DFT results

| Compound | Symmetry | System | Method | Energy of substitution [eV] |
|---|---|---|---|---|
| magnesium rhodium gallium boride Mg₂Rh₅GaB₂ | P4/mbm, No. 127 | Cd_Ga, substituted fraction x = 1/4 | HSE06 | 2.14 |